Calculated properties

compound & symmetry & case & functional & remark & result \\
\hline
C16F8I2 & No. 14 & - & HSE06+D3(BJ) & - & mean electron effective mass 2.42 m_e \\
SrP3 (strontium phosphide) & No. 12 & external pressure of 1 GPa & GGA-PBEsol & - & reflectance at 589 nm 40.36 %; refractive index at 589 nm 4.159; extinction coefficient at 589 nm 1.130; refractive index at 193 nm 1.724; extinction coefficient at 193 nm 2.490 \\
BS & No. 164 & - & rev-vdW-DF2 & - & onset of strong absorption (10 per μm) 3.728 eV; reflectance at 589 nm 21.92 %; refractive index at 589 nm 2.761; extinction coefficient at 589 nm 0.000; refractive index at 193 nm 3.357; extinction coefficient at 193 nm 2.479 \\
Cs2Hg2Te3 (cesium mercury telluride) & No. 12 & - & r2SCAN+D3(BJ) & doubtful: it includes the strain energy of another functional's geometry & formation energy -0.7 eV/atom \\
Hf2Sn3Te10 & C2/m & - & r2SCAN+D3(BJ) & - & density 6.825 g/cm³; mean distance to the nearest neighbour 2.896 Å; lattice constant a 15.22 Å; lattice constant b 3.976 Å; lattice constant c 16.03 Å; β of the conventional cell 93.66 ° \\
wolframite NiWO4 & - & - & GGA-PBEsol & doubtful & hole mass (harmonic mean over directions) 1.594 m_e \\
Co-Pd-Pt compound Co2Pd3Pt3 & No. 69 & - & HSE & not the ground state & net magnetic moment 0.2 μB/atom \\
W-Mo compound W4Mo3 & No. 166 & biaxial ε_∥ = +1.2%, (0001) plane & HSE & - & density of states within about 0.2 eV of the Fermi level 0.374 states/eV per atom; energy relative to the unstrained cell 7.853 meV/atom; mean in-plane stress, positive in tension 6.410 GPa \\
Ag2AlGaGeO6 & No. 5 & - & GGA-PBEsol & - & calculated band gap 1.2 eV \\
PbCdSn2Se4 (lead cadmium tin selenide) & No. 2 & - & optB88-vdW & doubtful: it includes the strain energy of another functional's geometry & formation energy -0.6 eV/atom \\
HfPd2Se6 & C2/m & - & r2SCAN+rVV10 & - & lattice constant a 12.22 Å; lattice constant b 3.709 Å; lattice constant c 10.34 Å; density 6.883 g/cm³; mean distance to the nearest neighbour 2.529 Å; β of the conventional cell 117.0 ° \\
Ta2Ni5Pd5 & Pmmm & - & PET-OMat-S (machine-learned potential) & - & shear modulus (Hill average) 79.23 GPa; Young's modulus (Hill average) 208.4 GPa; Poisson's ratio (Hill average) 0.315; longitudinal speed of sound in a polycrystal 4.963 km/s; transverse speed of sound in a polycrystal 2.577 km/s; elastic Debye temperature 358.2 K \\
InPbGaF6 (indium lead gallium fluoride) & No. 149 & at the lattice parameters of InCdGaF6 & r²SCAN & - & mean distance to the nearest neighbour 2.033 Å; mean distance from the Pb site to its 6 nearest neighbours 2.399 Å \\
C7H4F2Se & P21/m & - & r2SCAN+D3(BJ) & doubtful & hole mass (harmonic mean over directions) 7.008 m_e \\
Tl4AsP3S8Se8 & No. 5 & at the lattice parameters of In4AsP3S8Se8 & r²SCAN & doubtful & mean electron effective mass 0.27 m_e \\
CaLaPd2Si4 (calcium lanthanum palladium silicide) & No. 38 & - & HSE & - & volume 19 Å³/atom \\